DFT results

reaction CH₃OH* → CH₃* + OH* on Mo(110) precovered with 1.7 PhEt per nm², 1.75 nm² cell, PhEt: ethylbenzene by rev-vdW-DF2 (remark: this method missed its lab check on clean surfaces' barriers; the search may have missed a lower arrangement of the layer; the clean surface's cell may differ in width) -> coverage-induced shift of the transition-state energy from its clean-surface value, both relative to the gas phase 0.23 eV
decomposition of surface-bound Ru(CH₂CHCHCH₂)(CO)₃ to surface-bound Ru(CH₂CHCHCH)(CO)₃ and H on Ru(0001) with 7.5 coadsorbed NH per nm², 1.59 nm² cell by rev-vdW-DF2 (remark: this method missed its lab check on clean surfaces' barriers; the layer has a lower arrangement that the search missed; it binds differently on the clean surface) -> coverage-induced shift of the transition-state energy from its clean-surface value, both relative to the gas phase 1.55 eV
RhF₆* → RhF₅* + F* on Rh(111) precovered with 9.9 F/nm², 1.01 nm² cell by optB88-vdW//rev-vdW-DF2 (remark: the same calculation in rev-vdW-DF2 missed its lab check on clean surfaces' barriers; it binds differently on the clean surface) -> coverage-induced shift of the transition-state energy from its clean-surface value, both relative to the gas phase 2.57 eV
the reaction Ir(hfac)(CO)2* + O* → Ir(CF3C(O)CC(CF3)O)(CO)2* + OH* on Ir(211) precovered with 5.5 O per nm², 1.82 nm² cell, hfac: hexafluoroacetylacetonate by RPBE//rev-vdW-DF2 (remark: the layer rearranges into a higher form than its reference, and a lower one may exist; the search may have missed a lower arrangement of the layer; the clean surface's cell may differ in width) -> coverage-induced shift of the transition-state energy from its clean-surface value, both relative to the gas phase 2.80 eV